Relaxed structures from a DFT study of the gas-phase reaction Mo(cyclo[CH2CHCHCHCHCHCH])(CO)2 + Si(CH3)(OSiH3)3 → Mo(cyclo[CH2CHCHCHCHCHCH])(Si(OSiH3)3)(CH3)(CO)2; second reactant: a molecular model of a methyl, surface modeled: a low-k organosilicate

They can include metastable forms and fragments. Learned potentials proposed many of the starting structures.

A free molecule (10 C, 20 H, 1 Mo, 5 O and 4 Si atoms, singlet), relaxed in ωB97X-D3(BJ):
40
pbc="F F F"
Mo 1.179 0.448 -0.276
C 1.876 1.77 -1.982
H 2.651 1.248 -2.563
H 1.078 2.059 -2.682
H 2.316 2.697 -1.583
C 3.194 1.161 0.644
H 3.76 2.05 0.356
C 3.461 0.001 -0.149
H 4.198 0.152 -0.941
C 2.813 -1.255 -0.141
H 3.049 -1.903 -0.99
C 1.728 -1.601 0.669
H 1.2 -2.518 0.407
C 1.549 -1.088 2.086
H 0.679 -1.591 2.528
H 2.426 -1.32 2.716
C 1.27 0.404 2.046
H 0.448 0.769 2.663
C 2.215 1.352 1.645
H 2.062 2.392 1.952
C 0.476 -0.422 -1.925
O 0.091 -0.919 -2.883
C -0.074 1.997 -0.292
O -0.779 2.9 -0.311
Si -3.239 0.686 2.077
H -3.259 1.022 3.523
H -4.261 -0.358 1.805
H -3.566 1.904 1.291
O -1.728 0.152 1.717
Si -1.123 -0.425 0.292
O -2.306 -0.045 -0.8
Si -2.81 0.743 -2.138
H -1.687 1.48 -2.773
H -3.353 -0.243 -3.105
H -3.873 1.709 -1.764
O -1.231 -2.07 0.392
Si -2.358 -3.087 -0.238
H -3.718 -2.771 0.268
H -1.992 -4.465 0.179
H -2.361 -3.014 -1.722

The reactants' complex (10 C, 20 H, 1 Mo, 5 O and 4 Si atoms, singlet), relaxed in ωB97X-D3(BJ):
40
pbc="F F F"
Mo 1.316 -0.124 -1.462
C 1.724 -0.064 0.81
H 1.059 -0.381 1.615
C 1.509 1.261 0.353
H 0.717 1.81 0.864
C 2.15 1.93 -0.74
H 1.656 2.855 -1.053
C 3.119 1.409 -1.585
H 3.324 1.993 -2.486
C 4.139 0.354 -1.204
H 4.78 0.162 -2.074
H 4.798 0.713 -0.392
C 3.454 -0.941 -0.812
H 3.885 -1.871 -1.19
C 2.595 -1.062 0.271
H 2.385 -2.077 0.624
C 1.726 -0.586 -3.376
O 1.987 -0.835 -4.462
C 0.293 -1.818 -1.475
O -0.276 -2.818 -1.503
C -1.306 -2.331 1.817
H -0.235 -2.384 1.574
H -1.809 -3.146 1.274
H -1.428 -2.502 2.897
Si -2.03 -0.708 1.323
O -1.257 0.5 2.13
Si -1.808 1.933 2.717
H -0.685 2.904 2.655
H -2.24 1.782 4.129
H -2.94 2.442 1.903
O -1.933 -0.458 -0.27
Si -1.1 0.46 -1.392
H -1.338 1.863 -0.928
H 0.336 1.015 -2.321
H -1.888 0.248 -2.632
O -3.611 -0.638 1.743
Si -4.955 -0.299 0.855
H -6.097 -0.195 1.797
H -5.219 -1.383 -0.124
H -4.797 0.989 0.131

A free molecule (10 C, 20 H, 1 Mo, 5 O and 4 Si atoms, singlet), relaxed in ωB97X-D3(BJ):
40
pbc="F F F"
Mo 1.146 0.475 -0.367
C 1.722 1.647 -2.222
H 0.883 1.852 -2.904
H 2.15 2.617 -1.928
H 2.484 1.097 -2.794
C 3.174 1.34 0.386
H 3.698 2.211 -0.015
C 3.444 0.115 -0.301
H 4.14 0.207 -1.138
C 2.842 -1.153 -0.136
H 3.063 -1.878 -0.925
C 1.808 -1.449 0.757
H 1.302 -2.404 0.613
C 1.671 -0.796 2.121
H 2.582 -0.932 2.73
H 0.839 -1.276 2.653
C 1.335 0.673 1.939
H 0.527 1.073 2.552
C 2.231 1.604 1.404
H 2.056 2.665 1.611
C 0.402 -0.556 -1.901
O -0.011 -1.137 -2.798
C -0.165 1.974 -0.457
O -0.902 2.849 -0.514
Si -3.077 0.544 2.321
H -3.457 1.787 1.601
H -4.117 -0.491 2.088
H -2.994 0.833 3.776
O -1.595 0.024 1.842
Si -1.081 -0.477 0.354
O -1.122 -2.128 0.398
Si -2.289 -3.165 -0.112
H -3.587 -2.89 0.557
H -2.47 -3.07 -1.584
H -1.845 -4.539 0.235
O -2.359 -0.096 -0.625
Si -2.963 0.563 -1.991
H -3.62 -0.498 -2.795
H -3.961 1.6 -1.63
H -1.884 1.186 -2.8
